Compound & Symmetry & System & Theory & Remark & Result & measured \\
\hline
NaCd2GaS4 & I-42m & - & PET-MAD-S 1.6 (machine-learned potential) & - & cell volume per atom 24.2 Å³ per atom & - \\
ordered Sn$_{0.125}$Si$_{0.875}$ & #115 & under biaxial strain of +0.5% in the (001) plane & r2SCAN & - & strain energy 0.549 meV atom⁻¹; average in-plane stress (tensile positive) 0.806 GPa & - \\
InAlB2N4 & Pm & - & HSE06 & - & theoretical band gap 3.50 eV & - \\
MgCr$_{2}$O$_{5}$ & #63 & - & r2SCAN+rVV10 & - & total magnetic moment per atom 0.50 μB/atom & - \\
Y$_{3}$TaSe$_{7}$ & #63 & - & MACE-MPA-0 (machine-learned potential) & - & cell volume per atom 26.4 Å³ per atom & - \\
Pd$_{3}$Bi & #59 & keeping the Pd$_{3}$Sn lattice & PBEsol & without LO-TO splitting & highest-frequency Γ mode without LO–TO splitting 211 cm⁻¹ & - \\
Al2RuPd & Fm-3m & - & PET-OMAD-S (machine-learned potential) & - & minimum optical phonon frequency ω$_{min}$ at the Γ point (imaginary modes negative) 190.9 cm⁻¹ & - \\
ordered Bi$_{2}$S$_{0.5}$Se$_{2.5}$ & #12 & - & PBEsol & - & ΔH$_{f}$ -0.30 eV atom⁻¹ & - \\
MgZr$_{3}$ & #139 & - & EAM (force field) & - & cell volume per atom 22.5 Å³ per atom & - \\
Au$_{2}$CrO$_{2}$ & #164 & - & PBEsol+U & - & total magnetic moment per atom 0.54 μB/atom & - \\
beryllia & #136 & - & AM05 & - & theoretical lowest direct bandgap 7.194 eV & BeO (P63mc): band gap = 10.6 eV \\
Au$_{3}$PS$_{4}$ & #121 & - & PBEsol & - & density of states N(E) averaged over approximately E$_{F}$ ± 0.2 eV 0.073 states/eV per atom & - \\
yttrium indium oxide & #161 & - & LDA & - & hole conductivity effective mass (directional harmonic mean) 1.953 m_e; polycrystalline shear modulus in the Voigt-Reuss-Hill approximation 58.87 GPa; polycrystalline Young's modulus (Hill) 157.5 GPa; ω$_{max}$(Γ) of the simulation cell 594.8 cm⁻¹; Voigt-Reuss-Hill Poisson ratio ν$_{VRH}$ 0.338; aggregate compressional wave velocity V$_{P}$ 6.156 km s⁻¹ & - \\
beryllium telluride & #164 & - & rev-vdW-DF2 & - & minimum optical phonon frequency ω$_{min}$ at the Γ point (imaginary modes negative) 37.76 cm⁻¹; κ$_{l}$,avg (300 K) 17.89 W/(m K); κ$_{L}$ (⊥ c, 300 K) 25.77 W/(m K); directionally averaged lattice thermal conductivity at 300 K without isotope scattering 19.32 W/(m K) & - \\
Pt$_{3}$HgO$_{6}$ & #65 & - & r2SCAN & - & m$_{e}$* 6.47 m_e & - \\
CsCdCuSe$_{2}$ & #67 & - & PBEsol & - & v$_{t}$ (polycrystal) 1.311 km s⁻¹; Debye temperature from elastic constants 142.8 K & - \\
ordered MoSe$_{1.25}$Te$_{0.75}$ & #156 & - & r2SCAN+rVV10+SOC & - & m$_{e}$* 0.66 m_e & - \\
Nb2Ni & Fmmm & - & HSE06 & - & v$_{t}$ (polycrystal) 2.751 km s⁻¹; Debye temperature from elastic constants 371.4 K & - \\
Ca$_{3}$S$_{2}$Se & #164 & - & HLE16 & - & mean electronic dielectric constant ε$_{∞}$ 4.410; mean long-wavelength refractive index 2.100; birefringence n$_{∥}$ − n$_{⊥}$ relative to the optic axis -0.003 & - \\
ordered CdBr$_{1.5}$Cl$_{1.5}$ & #5 & - & PBEsol & - & mean interatomic distance between bromine and its 2 nearest neighbouring atoms 2.526 Å; mean interatomic distance between chlorine and its 2 nearest neighbouring atoms 2.456 Å & - \\
Zr$_{3}$In$_{2}$Si & #123 & - & PET-OMat-S (machine-learned potential) & - & minimum optical phonon frequency ω$_{min}$ at the Γ point (imaginary modes negative) 59.90 cm⁻¹ & - \\
ScZrRuRh & #216 & - & mBEEF & doubtful & Fermi-surface average of v$_{F}$ 3.933 10⁵ m/s & - \\
ordered CuIn$_{0.5}$Al$_{0.5}$Se$_{1.5}$S$_{0.5}$ & #1 & - & r2SCAN & - & hole conductivity effective mass (directional harmonic mean) 0.433 m_e; ω$_{max}$(Γ) of the simulation cell 402.7 cm⁻¹; E$_{mix}$ (ref. Cu$_{2}$InAlS$_{4}$ and Cu$_{2}$InAlSe$_{4}$, both I$\bar{4}$) 2.983 meV atom⁻¹ & - \\
ordered Mg$_{0.5}$Hg$_{0.5}$S & #160 & at a pressure of 3 GPa & WC & - & cell volume per atom 23.0 Å³ per atom & - \\